ωB97X-D3(BJ) predicts that the gas-phase protolysis Al(C2H5)2(OH) + H2O → Al(C2H5)(OH)2 + C2H6 has a ΔS_rxn at 298 K and 1 bar of -6.0 J/(mol K) and a zero-point energy correction to the reaction enthalpy of 7.0 kJ mol⁻¹. DFT-r2SCAN gives Sc at the Σ13 (510)[001] symmetric tilt grain boundary in bcc Mo (substituting for Mo 2.2 Å from the boundary plane, one solute atom per 0.76 nm²) (remark: this method missed its lab check) a solute segregation energy, referenced to a substitutional site in bulk Mo (negative values favour segregation) of -0.18 eV. DFT-HSE06 gives the Ta_i defect in indium aluminum arsenide (InAl3As4) (space group P-43m) (an ordered alloy, with the pure elements as reservoirs) (remark: a lower state may be missing; a hybrid suits this metal reservoir poorly; not checked against measurements) a formation energy with the Fermi level at midgap of 3.72 eV, a stable charge state q at midgap EF of 2 e, a formation energy in the +2 charge state with the Fermi level at the valence band maximum of 1.57 eV, a formation energy in the +1 charge state with the Fermi level at the valence band maximum of 2.70 eV, a formation energy in the 0 charge state with the Fermi level at the valence band maximum of 4.28 eV and a formation energy in the -1 charge state with the Fermi level at the valence band maximum of 6.34 eV. r2SCAN on r2SCAN+rVV10 geometries predicts that an F atom (in F5W; bonded to W; one of 5 alike) of reacted WF6 (split into F5W (on N) and F (on Si)) on amorphous Si3N4 with 4.3 F and 4.3 NH per nm² (coverage 0.86 per nm²) (remark: one small patch, and a learned potential made the glass; the surface is metastable, as it has a lower form; other products may be lower) has a ground-state partial charge on F from Bader analysis of -0.57 e and a peak-to-peak variation of the initial-state fluorine 1s shift among like atoms of 0.92 eV. rev-vdW-DF2 predicts that the band of the bend of CH bonded to two C and Ru (mixed with the C-C stretch of CH bonded to two C and Ru; the highest in wavenumber of 3 such; 2 modes per cell) at the reacting site before the step O-Ru(EtCp)* + N2H4 → O-Ru(NHNH2)* + EtCpH (earlier: Ru(EtCp)(dmpd) binds at O-H and loses dmpd as Hdmpd; dmpd = 2,4-dimethylpentadienyl) on OH-terminated α-cristobalite SiO2(101) with 4.9 single Si-OH groups per nm² (1.6 nm² cell) (remark: not checked against measurements) has an out-of-plane IR intensity per cell of 1.1 km/mol. DFT-HSE06 predicts that the Ni_C defect in silicon carbodiimide nitride (space group Aea2) (remark: this charge state isn't settled) has a dNN(Ni–N) at q = +2 of 1.77 Å, an off-centre displacement of the Ni atom at charge +2 of 1.35 Å, a dNN(Ni–N) at q = +1 of 1.67 Å, an off-centre displacement of the Ni atom at charge +1 of 1.14 Å, a dNN(Ni–N) at q = 0 of 1.69 Å and an off-centre displacement of the Ni atom at charge 0 of 1.02 Å. r2SCAN on HSE06 geometries predicts that the Os_Ga defect in zinc-blende gallium arsenide (space group F-43m) (charge 0, spin 1/2, about C3v symmetry, nucleus: Os with 4 As at 2.38 to 2.40 Å, part of the defect and with the most spin) (remark: transition-metal guests' couplings missed their lab check; sensitive to the k-mesh; the orbital term is left out, and may be large; the isotropic part lacks core polarization; in a test radical the isotropic part was over 25% off the all-electron value) has a ¹⁸⁹Os anisotropic hyperfine parameter b (A∥ = a + 2b) of 72.6 MHz. DFT-r2SCAN predicts that Zr on Ta's site in amorphous Ta40W35Si25 (mean over sites) (remark: not checked against measurements; a learned potential made the glass; only 2 sites gave a value) has a substitutional energy with respect to bulk zirconium and bulk tantalum of 0.03 eV.